| compound | symmetry | system | functional | result |
|---|---|---|---|---|
| SrGa2S4 (strontium gallium sulfide) | Cccm | - | fully quasi-harmonic phonons in HSE06 (with r2SCAN's k-mesh correction) | mean linear thermal expansion at 300 K in the full quasi-harmonic approximation by HSE06 16.5 10⁻⁶/K |
| Sb10Se3 | R-3m | (0001) surface | r2SCAN+D4 | surface energy 0.2 J/m² |